Calculated properties

compound	symmetry	system	method	remark	apparent carrier concentration from the magnitude of the mean Hall coefficient at 295 K [×10²² cm⁻³]	Hall mobility per nm of mean free path at 295 K [cm²/Vs]
V3CAs	#63	r2SCAN cell and atomic positions, with b > c > a	PBEsol + Boltzmann transport with a constant mean free path	the same calculation in r2SCAN missed its lab check	4.14	1.24